crystal, symmetry, theory, result
BaSr4Te5, I4/mmm, r²SCAN shifted to the HSE06 gap + SOC, "refractive index perpendicular to the c axis at 589 nm 2.53; n (E ∥ c, λ = 589 nm) 2.52"
Se4SnTl2U, No. 10, r²SCAN+rVV10, calculated band gap Eg 0.40 eV
Ga6SnZn, No. 123, r²SCAN, "ωp 10.55 eV; r.m.s. Fermi speed 14.3 ×10⁵ m/s; λ × ρ0 6.68 ×10⁻¹⁶ Ω m²; lowest free-carrier plasma energy 10.23 eV; ωp,max 10.71 eV; ρλ product along the best axis 6.45 ×10⁻¹⁶ Ω m²"
CuO6SrTe, No. 149, HSE, magnitude of the largest Cu magnetic moment within atomic spheres 0.50 μB; magnitude of the largest O magnetic moment within atomic spheres 0.21 μB
O3Rb2V, No. 63, r²SCAN+U, magnetic moment 0.17 μB per atom
La2O5Te, No. 14, r²SCAN, Vzz at the Te nucleus -39.9 ×10²¹ V/m²; η of the EFG at Te 0.22
NpO6Pa2, No. 164, r²SCAN+U, ρλ figure of merit along the worst transport axis 640 ×10⁻¹⁶ Ω m²; degree of spin polarization of the current 100 %
Co4Ga5Zn, No. 123, r²SCAN, elastic constant C11 207 GPa; elastic constant C12 131 GPa; elastic constant C13 120 GPa; elastic constant C33 182 GPa; elastic constant C44 86.9 GPa; elastic constant C66 85.1 GPa
AuRh2Zn3, No. 65, r²SCAN, volume 13.9 Å³/atom
FeCo2AuN, P4/mmm, r²SCAN, enthalpy of formation -0.03 eV per atom
GeLi2MnO4, No. 31, r²SCAN+U, shortest Ge–O distance 1.76 angstrom; shortest Li–O distance 1.95 angstrom; shortest Mn–O distance 2.05 angstrom
P5SSc6, No. 12, r²SCAN, enthalpy of formation -1.81 eV per atom
AsAu2Rb, No. 63, r²SCAN+rVV10, CBM effective mass 0.21 mₑ
tavorite FFeLiO4S, No. 2, r²SCAN+U, bulk/shear modulus ratio 2.30; vl 5.45 km s⁻¹; shear-wave speed cs 2.86 km s⁻¹; average sound speed v_avg 3.20 km s⁻¹; Debye temperature 423 K; minimum lattice thermal conductivity 1.2 W/m-K
Ba3Nb6O26Si4, No. 189, r²SCAN, splitting of the top two valence bands 0.00 eV
GaIrO4, P21/c, r²SCAN, bulk/shear modulus ratio 2.17; vl 6.61 km s⁻¹; shear-wave speed cs 3.53 km s⁻¹; average sound speed v_avg 3.95 km s⁻¹; Debye temperature 539 K; minimum lattice thermal conductivity 1.6 W/m-K
IrSe6Ti3, No. 148, r²SCAN, elastic constant C11 142 GPa; elastic constant C12 41.1 GPa; elastic constant C13 51.4 GPa; elastic constant C33 142 GPa; elastic constant C44 62.3 GPa; elastic constant C14 -2.2 GPa
C8H2Cl2O4Zn, No. 14, r²SCAN+rVV10 shifted to the HSE06 gap, direct optical absorption onset E_onset at 1 μm⁻¹ 4.11 eV; calculated absorption onset relative to the band gap 0.12 eV; direct optical absorption onset E_onset at 10 μm⁻¹ 4.32 eV; direct absorption coefficient at 589 nm 0.00 per μm; η_max of an ideal 0.5 μm thick solar cell (direct transitions only) 0.0 %
Co2Ir3Rh2, No. 12, r²SCAN, enthalpy of formation 0.03 eV per atom
N2SnTi4Zn, No. 187, r²SCAN, volume 13.7 Å³/atom
GeP3Rb5, No. 62, r²SCAN+rVV10, bulk/shear modulus ratio 2.03; vl 3.17 km s⁻¹; shear-wave speed cs 1.73 km s⁻¹; average sound speed v_avg 1.93 km s⁻¹; Debye temperature 180 K; minimum lattice thermal conductivity 0.36 W/m-K
BiBr8RbZn2, No. 148, r²SCAN+rVV10, splitting of the top two valence bands 0.18 eV
CHf4NP2, No. 164, r²SCAN, enthalpy of formation -1.41 eV per atom
LaAl2, P63/mmc, r²SCAN, real part of the relative permittivity at 633 nm -4.3; Im(ε) at 633 nm 31